First-principles data

PbBi2SnO6 (R32); r²SCAN (remark: doubtful: it includes the strain energy of another functional's geometry); enthalpy of formation -1.21 eV per atom
CdZnSeTe (R3m); DFT-LDA; enthalpy of formation -0.49 eV per atom
Fe2CoNi (P4/mmm); DFT-LDA (remark: doubtful: it includes the strain energy of another functional's geometry); enthalpy of formation 0.15 eV per atom
WMo3S2Te6 (P-6m2); r²SCAN+rVV10 (remark: doubtful: it includes the strain energy of another functional's geometry); enthalpy of formation -0.38 eV per atom